SevenNet-0 (machine-learned potential) run on BaCa3Ti4O12 [#229] (remark: doubtful: the cell and its end members may not have kept one structure) finished: BaTiO3–CaTiO3 mixing energy (Pm-3m endmembers as reference) = 8.500 meV atom⁻¹